Computed values

1. MnCaCl₆ (C2, #5): PBEsol+DMFT max. long-lived d moment (PM state) 3.230 Bohr magnetons, highest instantaneous on-site magnetic moment of the d electrons 3.440 Bohr magnetons
2. O1-NiO₂ (P3̄m1, #164), copper dopant on a nickel site (CuNi), site fraction 1/9: PBEsol+DMFT max. long-lived d moment (PM state) 0.411 Bohr magnetons, highest instantaneous on-site magnetic moment of the d electrons 1.202 Bohr magnetons
3. B2 RhSm: PBEsol+DMFT max. long-lived d moment (PM state) 0.073 Bohr magnetons, highest instantaneous on-site magnetic moment of the d electrons 1.194 Bohr magnetons, quasiparticle mass enhancement 1.100
4. Y2CoNi3As4 (C222): PBEsol+DMFT max. long-lived d moment (PM state) 0.638 Bohr magnetons, highest instantaneous on-site magnetic moment of the d electrons 1.486 Bohr magnetons
5. CrBiF₆ (R3̄, #148), neutral bismuth on the chromium site (BiCr), simulation box of 32 atoms: PBEsol+DMFT max. long-lived d moment (PM state) 2.944 Bohr magnetons, highest instantaneous on-site magnetic moment of the d electrons 3.026 Bohr magnetons
6. D019 Co₃W (P6₃/mmc, #194): PBEsol+DMFT max. long-lived d moment (PM state) 0.202 Bohr magnetons, highest instantaneous on-site magnetic moment of the d electrons 1.453 Bohr magnetons
7. VLiSi₂O₆(001) slab (C2/c, #15), film thickness 4.9 Å: PBEsol+DMFT max. long-lived d moment (PM state) 1.966 Bohr magnetons, highest instantaneous on-site magnetic moment of the d electrons 2.151 Bohr magnetons
8. InPt₄Fe₃ (Pmmm, #47): PBEsol+DMFT max. long-lived d moment (PM state) 2.726 Bohr magnetons, highest instantaneous on-site magnetic moment of the d electrons 2.891 Bohr magnetons